According to PBE0, SnTiF₈ (Cmmm, No. 65) (remark: doubtful: it includes the strain energy of another functional's geometry) has a formation energy referenced to the I4/mmm phases of SnF₄ and TiF₄ of 0.773 meV/atom.